Relaxed structures from a DFT study of interstitial H at the coincidence interface of Si-terminated NiSi2(111) with N-terminated TiN(111)

They can include metastable forms and reference structures, such as a clean host or a free molecule. Learned potentials proposed many of the starting structures, and made any amorphous part.

A periodic cell (HN48Ni36Si72Ti36), relaxed in r2SCAN with the first 45 atoms held:
193
Lattice="9.52 3.2978 0 -7.616 6.5957 0 -0.0159 -0.3525 24.9285" pbc="T T T"
Ti 0.306 1.656 19.233
Ti 2.287 3.661 19.218
Ti -0.454 4.377 19.205
Ti -3.348 4.911 19.335
Ti -6.318 5.461 19.349
Ti 3.211 0.944 19.36
Ti -2.504 2.222 19.355
Ti 8.033 2.756 19.421
Ti 5.094 3.204 19.421
Ti 4.212 5.913 19.357
Ti 1.45 6.527 19.365
Ti -1.447 7.036 19.392
N 1.895 2.041 20.399
N -0.888 2.814 20.391
N 1.159 4.834 20.39
N 4.813 1.485 20.456
N 6.697 3.858 20.46
N -1.688 5.34 20.525
N 0.177 7.631 20.457
N 0.099 0.089 20.561
N -3.789 3.319 20.61
N 3.753 4.257 20.557
N -4.71 5.871 20.609
N 3.059 7.093 20.62
Si -4.98 4.329 21.495
Si 1.004 1.163 21.707
Si -1.187 4.036 21.697
Si 2.369 4.491 21.696
Si 6.536 4.207 22.139
Si 0.58 7.601 22.135
Si -3.011 7.752 22.138
Ni -3.132 3.182 22.677
Ni -4.908 6.486 22.681
Ni 2.627 6.594 22.68
Ni 0.74 3.223 22.897
Ni 8.427 3.162 22.915
Ni 4.562 3.312 22.918
Ni -1.251 6.493 22.939
Si -1.142 2.089 23.432
Si 2.664 2.154 23.442
Si 0.696 5.419 23.445
Si 6.453 2.124 23.494
Si -3.08 5.336 23.52
Si 4.481 5.473 23.521
Si 2.723 8.744 23.526
Si -3.084 3.572 0.055
Si -4.925 6.855 0.057
Si 2.669 6.922 0.058
Si 0.761 3.583 0.178
Si 4.538 3.635 0.195
Si 8.424 3.589 0.191
Si -1.173 6.835 0.209
Ni 2.674 2.442 0.906
Ni -1.183 2.499 0.898
Ni 6.466 2.488 0.901
Ni 0.791 5.81 0.901
Ni -3.077 5.742 0.961
Ni 4.548 5.831 0.956
Ni 2.703 9.088 0.951
Si 2.663 4.671 1.649
Si 0.748 1.399 1.661
Si -4.963 4.694 1.741
Si -1.134 4.688 1.654
Si 6.454 4.696 1.668
Si -3.051 7.961 1.681
Si 0.774 7.996 1.665
Si -1.159 2.498 3.228
Si 2.665 2.481 3.236
Si 6.467 2.494 3.244
Si 0.769 5.795 3.225
Si -3.077 5.782 3.268
Si 4.572 5.822 3.261
Si 2.664 9.098 3.255
Ni 0.738 1.409 3.981
Ni -1.136 4.701 3.966
Ni 2.678 4.683 3.959
Ni 6.475 4.696 3.992
Ni -3.055 7.981 4.014
Ni 0.758 7.988 3.984
Ni -4.979 4.715 4.074
Si 0.757 3.597 4.749
Si -3.04 3.598 4.755
Si 4.592 3.604 4.776
Si 8.372 3.6 4.78
Si -5 6.931 4.829
Si -1.143 6.874 4.774
Si 2.648 6.877 4.789
Si 2.695 4.694 6.301
Si 0.746 7.964 6.325
Si 0.652 1.459 6.426
Si -1.144 4.642 6.366
Si -5.013 4.749 6.384
Si 6.544 4.745 6.407
Si -3.071 8.013 6.35
Ni 8.355 3.512 7.045
Ni -3.11 3.662 6.992
Ni 0.81 3.655 6.992
Ni 4.603 3.609 7.057
Ni -1.16 6.881 7.054
Ni 2.639 6.859 7.089
Ni -5.016 6.972 7.135
Si -3.087 5.863 7.815
Si 6.453 2.488 7.88
Si 2.689 2.594 7.924
Si 0.714 5.792 7.891
Si 4.563 5.786 7.858
Si 2.628 9.058 7.896
Ni -1.131 2.504 8.315
Si -3.033 3.685 9.225
Si 0.762 3.639 9.285
Si 8.324 3.576 9.381
Si -1.21 6.952 9.443
Si 4.61 3.65 9.505
Si 2.559 6.786 9.499
Si -5.131 7.127 9.543
Ni 6.469 2.481 10.132
Ni 0.586 5.765 10.144
Ni 4.648 5.839 10.134
Ni -3.142 5.988 10.062
Ni 0.438 1.607 10.207
Ni 2.697 2.75 10.22
Ni 2.551 8.975 10.181
Si -4.912 4.744 10.496
Si -1.495 2.608 10.709
Si 4.571 1.552 11.202
H -0.064 4.855 11.248
Si 0.519 7.835 11.225
Si 6.476 4.273 11.43
Si -1.668 4.972 11.403
Si 2.317 3.767 12.221
Si 0.401 1.602 12.331
Si -6.218 5.46 12.343
Si 4.3 6.031 12.287
N 4.763 1.562 12.995
N 0.2 7.656 12.999
N 0.236 -0.003 13.147
N 6.691 3.836 13.132
N 3.777 4.452 13.073
N -1.792 5.339 13.094
N 3.077 7.137 13.105
N 1.898 2.215 13.155
N 1.17 4.778 13.182
N -0.768 2.552 13.263
N -3.843 3.173 13.272
N -4.801 5.959 13.267
Ti 6.421 2.072 14.163
Ti -2.161 3.699 14.241
Ti -0.182 5.968 14.151
Ti -3.102 6.504 14.158
Ti -1.273 0.976 14.374
Ti 3.629 2.634 14.35
Ti 5.471 4.807 14.409
Ti 1.61 8.178 14.379
Ti 1.726 0.525 14.529
Ti 0.686 3.277 14.459
Ti -4.944 4.349 14.515
Ti 2.595 5.47 14.461
N -0.573 4.353 15.544
N -1.487 7.06 15.465
N 3.325 1.015 15.59
N 0.38 1.573 15.637
N -2.478 2.106 15.591
N 7.984 2.658 15.575
N 5.166 3.176 15.579
N 2.33 3.775 15.609
N -3.359 4.872 15.571
N 1.327 6.555 15.577
N -6.279 5.441 15.654
N 4.2 5.964 15.659
Ti 4.849 1.556 16.821
Ti 2.013 2.128 16.842
Ti -0.883 2.662 16.82
Ti 1.035 4.913 16.808
Ti -1.821 5.429 16.751
Ti 0.104 7.635 16.823
Ti 0.086 -0.079 16.868
Ti -3.74 3.204 16.856
Ti 6.722 3.751 16.851
Ti 3.897 4.334 16.864
Ti -4.633 5.97 16.854
Ti 2.941 7.105 16.879
N 0.713 3.237 17.991
N -2.14 3.809 18.039
N 1.66 0.469 18.064
N -1.248 1.036 18.079
N 6.433 2.119 18.137
N 3.611 2.621 18.08
N -4.986 4.331 18.106
N 5.47 4.851 18.115
N 2.642 5.425 18.064
N -0.206 6.021 18.057
N -3.05 6.522 18.092
N 1.652 8.193 18.113

A periodic cell (HN48Ni36Si72Ti36), relaxed in r2SCAN with the first 45 atoms held:
193
Lattice="9.52 3.2978 0 -7.616 6.5957 0 -0.0159 -0.3525 24.9285" pbc="T T T"
Ti 0.306 1.656 19.233
Ti 2.287 3.661 19.218
Ti -0.454 4.377 19.205
Ti -3.348 4.911 19.335
Ti -6.318 5.461 19.349
Ti 3.211 0.944 19.36
Ti -2.504 2.222 19.355
Ti 8.033 2.756 19.421
Ti 5.094 3.204 19.421
Ti 4.212 5.913 19.357
Ti 1.45 6.527 19.365
Ti -1.447 7.036 19.392
N 1.895 2.041 20.399
N -0.888 2.814 20.391
N 1.159 4.834 20.39
N 4.813 1.485 20.456
N 6.697 3.858 20.46
N -1.688 5.34 20.525
N 0.177 7.631 20.457
N 0.099 0.089 20.561
N -3.789 3.319 20.61
N 3.753 4.257 20.557
N -4.71 5.871 20.609
N 3.059 7.093 20.62
Si -4.98 4.329 21.495
Si 1.004 1.163 21.707
Si -1.187 4.036 21.697
Si 2.369 4.491 21.696
Si 6.536 4.207 22.139
Si 0.58 7.601 22.135
Si -3.011 7.752 22.138
Ni -3.132 3.182 22.677
Ni -4.908 6.486 22.681
Ni 2.627 6.594 22.68
Ni 0.74 3.223 22.897
Ni 8.427 3.162 22.915
Ni 4.562 3.312 22.918
Ni -1.251 6.493 22.939
Si -1.142 2.089 23.432
Si 2.664 2.154 23.442
Si 0.696 5.419 23.445
Si 6.453 2.124 23.494
Si -3.08 5.336 23.52
Si 4.481 5.473 23.521
Si 2.723 8.744 23.526
Si -3.085 3.569 0.056
Si -4.924 6.851 0.058
Si 2.667 6.92 0.061
Si 0.76 3.578 0.179
Si 4.536 3.63 0.196
Si 8.424 3.587 0.193
Si -1.17 6.831 0.209
Ni 2.673 2.434 0.907
Ni -1.184 2.495 0.903
Ni 6.465 2.484 0.901
Ni 0.792 5.804 0.907
Ni -3.073 5.738 0.961
Ni 4.545 5.826 0.956
Ni 2.702 9.087 0.958
Si 0.746 1.398 1.672
Si -4.961 4.691 1.738
Si -1.133 4.683 1.663
Si 2.662 4.663 1.653
Si 6.452 4.692 1.67
Si -3.05 7.956 1.684
Si 0.772 7.991 1.667
Si -1.16 2.492 3.235
Si 2.663 2.47 3.24
Si 6.465 2.487 3.245
Si 0.769 5.783 3.232
Si -3.071 5.775 3.268
Si 4.569 5.814 3.26
Si 2.664 9.095 3.263
Ni 0.736 1.409 4.001
Ni -1.135 4.69 3.982
Ni 2.678 4.666 3.963
Ni 6.468 4.689 3.994
Ni -3.054 7.973 4.019
Ni 0.753 7.979 3.985
Ni -4.972 4.71 4.066
Si -3.043 3.588 4.766
Si 0.758 3.593 4.783
Si 4.591 3.593 4.786
Si 8.367 3.594 4.781
Si -5 6.922 4.833
Si -1.146 6.864 4.784
Si 2.651 6.866 4.771
Si 2.694 4.678 6.307
Si 0.742 7.951 6.325
Si -1.146 4.626 6.387
Si -5.005 4.741 6.375
Si 6.538 4.733 6.404
Si -3.076 7.998 6.357
Si 0.645 1.463 6.455
Ni 8.347 3.504 7.041
Ni -3.113 3.647 7.01
Ni 0.813 3.662 7.045
Ni 4.604 3.59 7.07
Ni -1.169 6.868 7.067
Ni 2.65 6.851 7.051
Ni -5.018 6.959 7.14
Si -3.094 5.84 7.824
Si 6.452 2.468 7.892
Si 2.68 2.581 7.943
Si 0.718 5.8 7.908
Si 4.566 5.77 7.857
Si 2.623 9.043 7.889
Ni -1.122 2.478 8.32
Si -3.025 3.673 9.265
Si 0.702 3.632 9.372
Si 8.31 3.574 9.368
Si 2.59 6.739 9.415
Si 4.6 3.611 9.514
Si -1.239 6.917 9.458
Si -5.145 7.095 9.543
Ni 4.651 5.79 10.133
Ni -3.182 5.955 10.066
Ni 0.458 1.534 10.207
Ni 6.48 2.446 10.152
Ni 2.68 2.727 10.232
Ni 0.56 5.763 10.176
Ni 2.499 8.906 10.18
Si -4.941 4.696 10.498
Si -1.428 2.632 10.718
Si 4.569 1.523 11.207
Si -1.464 5 11.303
Si 0.538 7.865 11.293
Si 6.49 4.289 11.417
H 1.171 6.282 11.467
Si 2.307 3.766 12.222
Si 0.412 1.592 12.332
Si -6.233 5.45 12.333
Si 4.299 6.027 12.285
N 4.767 1.565 12.996
N -1.753 5.334 13.02
N 6.691 3.844 13.125
N 3.771 4.45 13.072
N 3.069 7.131 13.111
N 0.186 7.686 13.054
N 0.238 -0.005 13.155
N 1.901 2.212 13.159
N -0.764 2.549 13.247
N 1.164 4.773 13.186
N -3.845 3.174 13.263
N -4.807 5.957 13.255
Ti -3.091 6.492 14.122
Ti 6.415 2.083 14.182
Ti -2.158 3.713 14.205
Ti -0.192 5.963 14.153
Ti -1.276 0.983 14.371
Ti 3.627 2.631 14.35
Ti 5.47 4.811 14.407
Ti 1.617 8.182 14.4
Ti 1.731 0.523 14.529
Ti 0.685 3.272 14.461
Ti -4.942 4.349 14.51
Ti 2.591 5.47 14.461
N -0.575 4.353 15.535
N -1.49 7.058 15.46
N 3.33 1.011 15.585
N 0.38 1.572 15.635
N -2.477 2.112 15.582
N 7.985 2.664 15.581
N 5.164 3.18 15.579
N 2.33 3.774 15.609
N -3.354 4.873 15.555
N 1.328 6.556 15.583
N -6.275 5.441 15.656
N 4.199 5.966 15.656
Ti -1.823 5.429 16.744
Ti 4.848 1.555 16.819
Ti 2.012 2.129 16.844
Ti -0.884 2.665 16.816
Ti -3.737 3.205 16.849
Ti 1.036 4.914 16.809
Ti -4.631 5.97 16.848
Ti 0.105 7.635 16.826
Ti 0.087 -0.075 16.87
Ti 6.722 3.753 16.854
Ti 3.899 4.333 16.862
Ti 2.945 7.105 16.881
N 0.712 3.236 17.991
N -2.14 3.81 18.036
N 1.663 0.469 18.063
N -1.248 1.038 18.078
N 6.433 2.12 18.137
N 3.612 2.62 18.079
N -4.983 4.331 18.105
N 5.47 4.853 18.113
N 2.642 5.425 18.063
N -0.207 6.02 18.056
N -3.049 6.521 18.09
N 1.654 8.194 18.113

A slab (HN48Ni36Si72Ti36), relaxed in r2SCAN with the first 45 atoms held:
193
Lattice="9.52 3.2978 0 -7.616 6.5957 0 0 0 37.05" pbc="T T F"
Ti 0.306 1.656 12.431
Ti 2.287 3.661 12.417
Ti -0.454 4.377 12.404
Ti -3.348 4.911 12.533
Ti 3.202 8.759 12.548
Ti -2.504 2.222 12.554
Ti 5.094 3.204 12.62
Ti 4.212 5.913 12.556
Ti 1.45 6.527 12.563
Ti -1.447 7.036 12.591
Ti -4.405 7.54 12.559
Ti 0.417 9.352 12.62
N 1.895 2.041 13.598
N -0.888 2.814 13.59
N 1.159 4.834 13.589
N 6.697 3.858 13.659
N -1.688 5.34 13.724
N 0.177 7.631 13.656
N -2.803 8.081 13.655
N 0.099 0.089 13.759
N -3.789 3.319 13.809
N 3.753 4.257 13.755
N -4.71 5.871 13.808
N 3.059 7.093 13.819
Si -4.98 4.329 14.694
Si 1.004 1.163 14.906
Si -1.187 4.036 14.895
Si 2.369 4.491 14.895
Si 6.536 4.207 15.338
Si 0.58 7.601 15.334
Si -3.011 7.752 15.336
Ni -3.132 3.182 15.876
Ni -4.908 6.486 15.88
Ni 2.627 6.594 15.879
Ni 0.74 3.223 16.095
Ni 8.427 3.162 16.114
Ni 4.562 3.312 16.117
Ni -1.251 6.493 16.138
Si -1.142 2.089 16.631
Si 2.664 2.154 16.641
Si 0.696 5.419 16.644
Si -3.08 5.336 16.718
Si 4.481 5.473 16.72
Si -1.163 8.72 16.693
Si 2.723 8.744 16.725
H 1.044 4.909 5.436
N 1.978 2.128 6.51
N -0.857 2.674 6.51
N -3.717 3.232 6.52
N 6.744 3.775 6.525
N 3.893 4.345 6.526
N 1.04 4.887 6.454
N -1.808 5.447 6.522
N -4.673 5.974 6.514
N 2.949 7.064 6.529
N 0.073 7.623 6.535
N -2.772 8.183 6.528
N 1.983 9.809 6.518
Ti 3.574 2.685 7.345
Ti -2.129 3.783 7.333
Ti -4.979 4.334 7.347
Ti 8.334 4.312 7.344
Ti -3.101 6.542 7.349
Ti -5.95 7.064 7.336
Ti 0.71 3.179 7.352
Ti 5.498 4.883 7.355
Ti 2.676 5.443 7.38
Ti -0.275 6.015 7.384
Ti 1.668 8.167 7.355
Ti -1.195 8.736 7.374
N 0.393 1.579 8.825
N 2.311 3.777 8.83
N -0.54 4.342 8.826
N 5.16 3.218 8.874
N -3.404 4.879 8.867
N -6.266 5.43 8.872
N 7.048 5.431 8.856
N 4.207 5.973 8.869
N 1.365 6.536 8.857
N -1.487 7.08 8.867
N -4.348 7.611 8.854
N 0.396 9.284 8.874
Ti 1.998 2.113 9.996
Ti -0.885 2.685 9.992
Ti 3.899 4.322 10.031
Ti 1.052 4.89 9.983
Ti -1.823 5.429 10.016
Ti -4.672 5.967 10.04
Ti -7.533 6.532 10.021
Ti 5.779 6.527 10.04
Ti 6.731 3.784 10.072
Ti 2.947 7.093 10.056
Ti 0.106 7.646 10.076
Ti -2.763 8.156 10.066
N 0.719 3.228 11.181
N -2.141 3.798 11.241
N 3.588 2.627 11.269
N -4.992 4.33 11.298
N 8.288 4.347 11.27
N 5.463 4.866 11.302
N 2.641 5.421 11.252
N -0.192 6.015 11.261
N -3.07 6.52 11.291
N -5.958 7.065 11.25
N 1.67 8.2 11.302
N -1.183 8.73 11.346
Si -3.106 3.207 18.186
Si -4.941 6.484 18.19
Si 2.65 6.56 18.19
Si 0.74 3.215 18.309
Si 8.411 3.228 18.323
Si 4.515 3.267 18.324
Si -1.186 6.471 18.339
Ni -1.204 2.136 19.041
Ni 2.652 2.068 19.034
Ni 0.773 5.443 19.035
Ni -1.166 8.725 19.018
Ni -3.086 5.374 19.092
Ni 4.52 5.461 19.086
Ni 2.685 8.723 19.101
Si 0.727 1.036 19.814
Si -1.148 4.322 19.809
Si 2.639 4.296 19.787
Si 6.43 4.332 19.805
Si -3.062 7.595 19.806
Si 0.748 7.629 19.799
Si -4.973 4.323 19.869
Si -1.181 2.13 21.38
Si 2.646 2.092 21.368
Si -3.078 5.403 21.402
Si 0.751 5.414 21.363
Si 4.543 5.44 21.392
Si -1.169 8.725 21.363
Si 2.647 8.723 21.409
Ni -1.143 4.328 22.14
Ni 2.648 4.28 22.103
Ni 6.437 4.328 22.136
Ni -3.053 7.609 22.129
Ni 0.717 7.614 22.121
Ni 0.717 1.04 22.153
Ni -4.977 4.331 22.201
Si -3.045 3.221 22.934
Si 4.567 3.215 22.926
Si 8.336 3.227 22.914
Si 2.624 6.492 22.866
Si -4.991 6.555 22.935
Si 0.732 3.221 22.963
Si -1.172 6.496 22.958
Si -4.977 4.348 24.5
Si 2.66 4.285 24.451
Si 6.518 4.359 24.543
Si -3.063 7.623 24.474
Si 0.703 7.577 24.455
Si 0.64 1.084 24.588
Si -1.148 4.261 24.56
Ni 2.613 6.472 25.127
Ni 8.321 3.129 25.177
Ni 4.576 3.212 25.218
Ni -3.082 3.259 25.204
Ni -4.972 6.586 25.217
Ni 0.795 3.275 25.267
Ni -1.195 6.501 25.27
Si 4.542 5.43 25.925
Si 2.648 8.684 25.863
Si 2.659 2.159 26.079
Si -3.114 5.432 26.066
Si 0.717 5.439 26.064
Si -1.182 8.711 26.06
Ni -1.129 2.051 26.562
Si -3.038 3.218 27.517
Si 8.341 3.169 27.514
Si 2.57 6.459 27.498
Si 0.662 3.203 27.621
Si 4.509 3.257 27.58
Si -5.045 6.604 27.604
Si -1.224 6.577 27.641
Ni 2.659 8.584 28.047
Ni 4.521 5.495 28.125
Ni 2.666 2.217 28.408
Ni -3.14 5.436 28.354
Ni 0.666 5.439 28.377
Ni -1.209 8.785 28.374
Ni 0.498 1.061 28.582
Si -1.354 2.132 29.008
Si -3.103 7.635 29.102
Si 0.768 7.722 29.137
Si 2.648 4.45 29.16
Si -1.243 4.49 29.177
Si 4.494 7.632 29.238
Si 6.104 4.306 29.374
Si 2.578 9.065 30.271
Si 1.622 1.548 30.455
Si 4.344 5.482 30.544

A slab (HN48Ni36Si72Ti36), relaxed in r2SCAN with the first 45 atoms held:
193
Lattice="9.52 3.2978 0 -7.616 6.5957 0 0 0 37.05" pbc="T T F"
Ti 0.306 1.656 12.431
Ti 2.287 3.661 12.417
Ti -0.454 4.377 12.404
Ti -3.348 4.911 12.533
Ti 3.202 8.759 12.548
Ti -2.504 2.222 12.554
Ti 5.094 3.204 12.62
Ti 4.212 5.913 12.556
Ti 1.45 6.527 12.563
Ti -1.447 7.036 12.591
Ti -4.405 7.54 12.559
Ti 0.417 9.352 12.62
N 1.895 2.041 13.598
N -0.888 2.814 13.59
N 1.159 4.834 13.589
N 6.697 3.858 13.659
N -1.688 5.34 13.724
N 0.177 7.631 13.656
N -2.803 8.081 13.655
N 0.099 0.089 13.759
N -3.789 3.319 13.809
N 3.753 4.257 13.755
N -4.71 5.871 13.808
N 3.059 7.093 13.819
Si -4.98 4.329 14.694
Si 1.004 1.163 14.906
Si -1.187 4.036 14.895
Si 2.369 4.491 14.895
Si 6.536 4.207 15.338
Si 0.58 7.601 15.334
Si -3.011 7.752 15.336
Ni -3.132 3.182 15.876
Ni -4.908 6.486 15.88
Ni 2.627 6.594 15.879
Ni 0.74 3.223 16.095
Ni 8.427 3.162 16.114
Ni 4.562 3.312 16.117
Ni -1.251 6.493 16.138
Si -1.142 2.089 16.631
Si 2.664 2.154 16.641
Si 0.696 5.419 16.644
Si -3.08 5.336 16.718
Si 4.481 5.473 16.72
Si -1.163 8.72 16.693
Si 2.723 8.744 16.725
N 1.996 2.124 6.501
N -0.874 2.677 6.5
N -3.728 3.228 6.519
N 6.744 3.774 6.528
N 3.9 4.327 6.516
N 1.041 4.886 6.5
N -1.82 5.434 6.512
N -4.672 5.974 6.518
N 2.944 7.082 6.52
N 0.085 7.636 6.527
N -2.762 8.175 6.526
N 1.986 9.821 6.516
Ti -1.184 1.028 7.331
Ti 3.579 2.681 7.33
Ti 0.72 3.23 7.298
Ti -2.134 3.782 7.318
Ti -4.991 4.329 7.335
Ti 5.485 4.878 7.343
Ti 2.627 5.426 7.323
Ti -0.233 5.98 7.326
Ti -3.09 6.533 7.337
Ti -5.947 7.077 7.322
Ti 1.67 8.173 7.343
Ti -1.183 8.726 7.362
N 0.393 1.575 8.839
N 2.318 3.772 8.839
N -0.547 4.34 8.835
N 5.162 3.218 8.886
N -3.403 4.881 8.879
N -6.265 5.429 8.883
N 7.048 5.429 8.867
N 4.211 5.973 8.883
N 1.366 6.543 8.866
N -1.489 7.083 8.881
N -4.348 7.61 8.866
N 0.394 9.285 8.886
Ti 1.992 2.111 9.978
Ti -0.881 2.685 9.973
Ti 3.898 4.327 10.013
Ti 1.054 4.89 9.973
Ti -1.818 5.434 9.998
Ti -4.674 5.966 10.036
Ti -7.534 6.525 10.014
Ti 5.785 6.53 10.035
Ti 2.951 7.086 10.043
Ti 6.732 3.783 10.067
Ti 0.102 7.642 10.062
Ti -2.766 8.159 10.06
N 0.719 3.228 11.178
N -2.138 3.797 11.239
N 2.64 5.42 11.249
N -5.958 7.066 11.249
N 3.586 2.629 11.268
N -4.992 4.328 11.296
N 8.289 4.347 11.269
N 5.463 4.866 11.301
N -0.192 6.013 11.258
N -3.068 6.52 11.29
N 1.669 8.198 11.3
N -1.183 8.729 11.346
Si -3.102 3.206 18.187
Si -4.942 6.484 18.19
Si 2.653 6.556 18.191
Si 0.747 3.216 18.308
Si 8.413 3.226 18.323
Si 4.518 3.265 18.324
Si -1.184 6.47 18.339
Ni -1.196 2.137 19.035
Ni 2.656 2.068 19.041
Ni 0.775 5.443 19.04
Ni -1.164 8.723 19.024
Ni -3.087 5.375 19.089
Ni 4.526 5.457 19.086
Ni 2.683 8.72 19.099
Si 0.73 1.034 19.812
Si -1.148 4.322 19.804
Si 2.642 4.297 19.788
Si 6.44 4.331 19.802
Si -3.059 7.592 19.81
Si 0.75 7.627 19.808
Si -4.973 4.32 19.861
Si -1.165 2.13 21.374
Si 2.654 2.09 21.375
Si -3.081 5.399 21.398
Si 0.751 5.414 21.369
Si 4.554 5.433 21.392
Si -1.16 8.723 21.37
Si 2.648 8.716 21.407
Ni 0.727 1.029 22.149
Ni -1.15 4.328 22.131
Ni 2.653 4.283 22.102
Ni 6.465 4.332 22.127
Ni -3.046 7.602 22.138
Ni 0.723 7.611 22.136
Ni -4.979 4.32 22.187
Si -3.047 3.222 22.932
Si 0.729 3.219 22.936
Si 4.587 3.222 22.896
Si 8.35 3.224 22.931
Si -4.984 6.539 22.927
Si 2.63 6.493 22.88
Si -1.164 6.489 22.969
Si 2.671 4.288 24.448
Si -4.994 4.345 24.494
Si -3.048 7.615 24.483
Si 0.71 7.576 24.481
Si 0.652 1.076 24.583
Si -1.167 4.255 24.565
Si 6.559 4.381 24.551
Ni 2.614 6.47 25.146
Ni 8.352 3.132 25.202
Ni 4.625 3.228 25.163
Ni -3.12 3.281 25.197
Ni 0.781 3.272 25.216
Ni -4.973 6.563 25.209
Ni -1.189 6.493 25.283
Si 2.684 2.162 25.931
Si 4.543 5.423 25.947
Si 2.663 8.679 25.908
Si -3.116 5.433 26.085
Si 0.727 5.413 26.072
Si -1.148 8.707 26.064
Ni -1.167 2.09 26.471
Si -2.999 3.183 27.525
Si 4.593 3.241 27.519
Si 2.611 6.438 27.52
Si 0.671 3.129 27.591
Si 8.447 3.219 27.563
Si -5.001 6.582 27.65
Si -1.186 6.546 27.664
Ni 2.714 2.233 28.133
Ni 2.693 8.573 28.094
Ni 4.553 5.442 28.172
Ni -3.103 5.405 28.376
Ni 0.722 5.383 28.372
Ni -1.153 8.756 28.367
Si -1.201 2.054 28.91
Ni 0.792 0.982 29.041
Si 0.786 7.646 29.104
Si -1.19 4.431 29.15
Si 2.655 4.354 29.244
Si -3.113 7.654 29.172
Si 6.216 4.261 29.342
Si 4.538 7.598 29.268
Si 2.546 2.026 30.399
Si 2.585 8.658 30.413
H 0.6 0.426 30.534
Si 4.456 5.397 30.564
